Simulation summary

crystal  space group  theory  result
ZrCuGeAs  P4/nmm  r2SCAN  free-carrier plasma frequency 3.17 eV; square root of the mean-square Fermi velocity 7.25 ×10⁵ m/s; ρ·λ 37.4 ×10⁻¹⁶ Ω m²; lowest plasma frequency ω$_p$ 1.79 eV; largest principal plasma frequency 3.67 eV; product of bulk resistivity and mean free path (ρ$_{0λ}$) along the optimal axis 29.3 ×10⁻¹⁶ Ω m²
AuTi$_2$S$_4$  Fd$\bar{3}$m  r2SCAN  free-carrier plasma frequency 1.98 eV; square root of the mean-square Fermi velocity 2.74 ×10⁵ m/s; ρ·λ 35.9 ×10⁻¹⁶ Ω m²; transport spin polarization 64 %
Ca$_2$PtCuAl$_4$  Amm2  r2SCAN  free-carrier plasma frequency 4.58 eV; square root of the mean-square Fermi velocity 6.40 ×10⁵ m/s; ρ·λ 16.1 ×10⁻¹⁶ Ω m²; lowest plasma frequency ω$_p$ 3.94 eV; largest principal plasma frequency 5.17 eV; product of bulk resistivity and mean free path (ρ$_{0λ}$) along the optimal axis 13.8 ×10⁻¹⁶ Ω m²
Sc3Mn2Co7  R-3m  r2SCAN  free-carrier plasma frequency 3.35 eV; square root of the mean-square Fermi velocity 2.69 ×10⁵ m/s; ρ·λ 14.5 ×10⁻¹⁶ Ω m²; lowest plasma frequency ω$_p$ 2.77 eV; largest principal plasma frequency 3.60 eV; product of bulk resistivity and mean free path (ρ$_{0λ}$) along the optimal axis 12.6 ×10⁻¹⁶ Ω m²
Ca12Zn6Sn  Im-3  r2SCAN  free-carrier plasma frequency 2.21 eV; square root of the mean-square Fermi velocity 3.37 ×10⁵ m/s; ρ·λ 36.8 ×10⁻¹⁶ Ω m²
BaAu4As3  P4/mmm  r2SCAN  free-carrier plasma frequency 3.60 eV; square root of the mean-square Fermi velocity 6.23 ×10⁵ m/s; ρ·λ 24.4 ×10⁻¹⁶ Ω m²; lowest plasma frequency ω$_p$ 3.19 eV; largest principal plasma frequency 3.79 eV; product of bulk resistivity and mean free path (ρ$_{0λ}$) along the optimal axis 22.6 ×10⁻¹⁶ Ω m²
HfVGe  P4/nmm  r2SCAN  free-carrier plasma frequency 3.44 eV; square root of the mean-square Fermi velocity 4.25 ×10⁵ m/s; ρ·λ 18.7 ×10⁻¹⁶ Ω m²; lowest plasma frequency ω$_p$ 2.10 eV; largest principal plasma frequency 3.95 eV; product of bulk resistivity and mean free path (ρ$_{0λ}$) along the optimal axis 14.4 ×10⁻¹⁶ Ω m²
Hf$_3$NbRu$_4$  Pmmm  r2SCAN  free-carrier plasma frequency 4.16 eV; square root of the mean-square Fermi velocity 4.81 ×10⁵ m/s; ρ·λ 15.7 ×10⁻¹⁶ Ω m²; lowest plasma frequency ω$_p$ 3.13 eV; largest principal plasma frequency 4.69 eV; product of bulk resistivity and mean free path (ρ$_{0λ}$) along the optimal axis 12.3 ×10⁻¹⁶ Ω m²
Mn2CrTiTe6  R3  r2SCAN+rVV10  free-carrier plasma frequency 1.93 eV; square root of the mean-square Fermi velocity 3.27 ×10⁵ m/s; ρ·λ 46.3 ×10⁻¹⁶ Ω m²; lowest plasma frequency ω$_p$ 1.71 eV; largest principal plasma frequency 2.31 eV; product of bulk resistivity and mean free path (ρ$_{0λ}$) along the optimal axis 35.2 ×10⁻¹⁶ Ω m²
Mg$_2$Pd$_2$Ga  C2/c  r2SCAN  free-carrier plasma frequency 4.75 eV; square root of the mean-square Fermi velocity 7.12 ×10⁵ m/s; ρ·λ 17.1 ×10⁻¹⁶ Ω m²; lowest plasma frequency ω$_p$ 3.77 eV; largest principal plasma frequency 6.27 eV; product of bulk resistivity and mean free path (ρ$_{0λ}$) along the optimal axis 10.8 ×10⁻¹⁶ Ω m²
Ti$_3$RhGa$_2$  P4/mmm  r2SCAN  free-carrier plasma frequency 3.23 eV; square root of the mean-square Fermi velocity 3.07 ×10⁵ m/s; ρ·λ 15.7 ×10⁻¹⁶ Ω m²; lowest plasma frequency ω$_p$ 3.21 eV; largest principal plasma frequency 3.25 eV; product of bulk resistivity and mean free path (ρ$_{0λ}$) along the optimal axis 15.2 ×10⁻¹⁶ Ω m²
Ca$_8$Si$_{11}$  Imm2  r2SCAN  free-carrier plasma frequency 2.09 eV; square root of the mean-square Fermi velocity 3.01 ×10⁵ m/s; ρ·λ 37.0 ×10⁻¹⁶ Ω m²; lowest plasma frequency ω$_p$ 1.24 eV; largest principal plasma frequency 2.56 eV; product of bulk resistivity and mean free path (ρ$_{0λ}$) along the optimal axis 26.3 ×10⁻¹⁶ Ω m²